DFT results

With DFT (r2SCAN), we obtain for LaMgZnNbN4 [P1] a magnetic moment of 0.00 μB/atom. With DFT-PBEsol, we obtain for ScZrMo2C4 [P-3m1] a magnetic moment of 0.00 μB/atom. Calculations on ZrOsTe [F-43m] with r²SCAN+rVV10 yield a magnetic moment of 0.00 μB/atom. With hybrid DFT (HSE06), we obtain for magnesium cyanamide [R-3m] a magnetic moment of 0.00 μB/atom. With DFT (r2SCAN), we obtain for MgBeGeB5 [Cmce] a magnetic moment of 0.00 μB/atom. Calculations on K8Bi3Ta5O24 [C2/m] with hybrid DFT (HSE06) yield a magnetic moment of 0.00 μB/atom. Calculations on Ce2Ta3Nb3Se6S6 [P-62m] with DFT (r2SCAN) (remark: the magnetic order is undecided) yield a magnetic moment of 0.10 μB/atom. Calculations on Ti6Ru5OsP6 [Amm2] with r²SCAN+rVV10 yield a magnetic moment of 0.00 μB/atom. Calculations on Ba2AuP [Fm-3m] with r²SCANh yield a magnetic moment of 0.00 μB/atom. Calculations on K3Na3MgMn12Ga4As12Te4 [P-3m1] with DFT (r2SCAN) yield a magnetic moment of 0.00 μB/atom. Calculations on phosphoryl fluoride [P-3m1] with r²SCAN+rVV10 yield a magnetic moment of 0.00 μB/atom. Calculations on NaBiFeNbO6 [R3] with r²SCAN+U yield a magnetic moment of 0.00 μB/atom.